First-principles data

| Formula | Space group | Case | Theory | Remark | Result |
|---|---|---|---|---|---|
| LaNiAu2 | Cmcm | (110) surface, 11.5 Å film | PET-OMat-S (machine-learned potential) | - | surface energy σ 1.1 J m⁻² |
| hexagonal CmCl3 | P63/m | (10-10) slab, slab thickness = 6.4 Å | BEEF-vdW | doubtful: it includes the strain energy of another functional's geometry | surface energy σ 0.1 J m⁻² |
| La2Ir4GeAs3 | P-4m2 | - | r2SCAN | - | a-axis lattice constant 4.283 Å; unit-cell edge length c 10.14 Å |
| orthorhombic CPtSc3 | Imma | neutral antisite Pt on the Sc sublattice (PtSc) (15-fold site), 30-atom supercell, referenced to the pure elements | HSE06 | doubtful: it includes the strain energy of another functional's geometry | formation enthalpy 0.0 eV |
| cubic F5Nb2 | Im-3m | - | r2SCAN | doubtful: the average over energy may be far from the value at the Fermi level itself, and can even change the other way | N(E) within ~0.4 eV of EF 0.134 states/eV per atom |
| tetragonal Al2HgTe4 | I-4 | Al-site In (InAl) (site 2 of 2), 1 out of 10 | HSE06 | - | theoretical largest spacing between adjacent energy levels near the Fermi level 1.954 eV; theoretical energy of the lowest unoccupied state relative to the highest occupied state 1.954 eV |
| Sc4CS3 | I4/mmm | (100) surface, 7.6 Å film | r2SCAN | - | N(E) within ~0.2 eV of EF 0.371 states/eV per atom |
| tetragonal Ni7Pd | P4/mmm | Ni-site Cu (CuNi) (site 2 of 4), doped with 14.3% copper | PBEsol | - | N(E) within ~0.4 eV of EF 1.455 states/eV per atom; DOS spin polarization near EF -55.36 %; total spin moment ms of the cell 3.671 μB; largest local spin magnetic moment μ_spin 0.684 μB |